| compound | space group | case | functional | remark | result |
|---|---|---|---|---|---|
| La4Mg3Ga | R-3m | at 2 GPa | r2SCAN meta-GGA | without LO-TO splitting | highest-frequency Γ mode without LO–TO splitting 218 cm-1 |
| V2TiO5 | Cmcm, No. 63 | on the lattice of Al2TiO5 | r2SCAN meta-GGA | - | electronic DOS in a window of about ±0.4 eV centered on the Fermi energy 0.372 states/eV per atom; spin polarisation in the vicinity of the Fermi level 93.65 %; largest atomic spin magnetic moment 1.463 μ_B |
| CrMo3Ru2 | R-3m, No. 166 | -2.4% biaxial strain in the (11-20) plane | vdW-DF2 | - | calculated E_g 0.00 eV |
| NbMo4Pt2Al | P-4m2 | - | HISS | - | electronic DOS in a window of about ±0.2 eV centered on the Fermi energy 0.601 states/eV per atom |
| CsSiO6I | P312, No. 149 | - | PBEsol+D3 | - | formation enthalpy -1.47 eV per atom |
| TiNi2Al | P6_3/mmc, No. 194 | - | SevenNet-0 (machine-learned potential) | - | K_0 167 GPa |
| TiAu3In2 | P4/mmm, No. 123 | - | GGA-PBEsol | - | S-wave velocity of the polycrystalline material 1.043 km s⁻¹; Debye temperature from elastic wave velocities 133.6 K |
| Cu5Sb | C2/m, No. 12 | - | r2SCAN meta-GGA | - | K_0 127 GPa |
| K4ZnNiSe4 | C2/m | - | GGA-PBEsol | - | formation enthalpy -0.82 eV per atom |
| B1 HfC | - | +1% biaxial strain in the (111) plane | SG4 | without LO-TO splitting | highest-frequency Γ mode without LO–TO splitting 448 cm-1 |
| In2Al3PAs4 | I-4m2 | - | r2SCAN+D3(BJ) | - | calculated direct band gap 1.517 eV |
| HfCo2Cu | P4/mmm | - | optPBE-vdW | - | total magnetic moment per atom 0.17 Bohr magnetons per atom |